DFT results

Crystal, Space group, Case, Functional, Remark, Result
Ca2Ga3, #63, -, DFT (r2SCAN), -, bulk modulus B0 42 GPa
ZnTeO4, #13, -, DFT (r2SCAN), -, E_form -1.25 eV atom⁻¹
ZrPdGa2(010) surface, #63, -, DFT (r2SCAN), -, work function φ 4.56 eV
Zr4NbGa3, #140, -, DFT (r2SCAN), -, Wulff shape elongation 1; Wulff shape flatness 1.02; Wulff-averaged surface energy 1.914 J/m²; formation energy at a particle size of 5 nm -0.297 eV atom⁻¹; sphericity of the Wulff shape 0.98
Er3Cu3Sb4, #220, "temperature: 300, doping: 20", DFT (r2SCAN), 4f levels left out, n-type Fermi surface complexity factor Nv*K* at 10²⁰ cm⁻³ and 300 K 1.4; n-type PF_best/PF_worst at 300 K and the optimal doping for the best axis 1.0; Fermi surface complexity factor at 300 K for a hole concentration of 10²⁰ cm⁻³ 2.4; p-type power factor anisotropy at 300 K (best-axis peak over worst-axis value at the same doping) 1.0
IrIn3, P42/mnm, (111) surface, RPBE, -, work function φ 3.84 eV
BiSb2Te3, #164, -, DFT (r2SCAN), -, magnetic moment per atom 0.00 μB/atom
Ru5Ir3, #25, -, DFT (r2SCAN), -, theoretical density 16.32 g/cm3; ΔE vs. competing phases 31 meV per atom; atomization energy per atom 6.63 eV atom⁻¹; density of states at the Fermi level 0.80 per eV per atom
LuZr2N3, #164, -, DFT (r2SCAN), -, computed energy band gap 0.00 eV
In15SbTe8Se16, #8, -, HSEsol, -, computed electronic band gap Eg with SOC included 1.79 eV; theoretical density 5.06 g/cm3; ΔE vs. competing phases 32 meV per atom
Sr24W7PO48, #2, -, r²SCANh, the magnetic order is undecided, max. atomic moment 0.23 μ_B; μ_0M_s 0.01 T
BiV3O9, #20, -, DFT (r2SCAN), -, ε∞ (r2SCAN) 4.41
AgCdGaTe3(010) surface, #9, -, r²SCAN+rVV10, -, E_surf 0.39 J/m²
Ta2Nb2Ru, R-3m, (11-20) surface, DFT (r2SCAN), "on (11−20), with the saddle 0.54 eV below the gas", H2O dissociation barrier starting from the gas-phase molecule at the r2SCAN level 0.00 eV
Au3Ga(NO2)4(NO3)16, P-1, (-111) surface, r²SCAN+rVV10, -, E_surf 0.26 J/m²
Hf4AlP, I422, (321) surface, r²SCAN+rVV10, -, E_surf 2.53 J/m²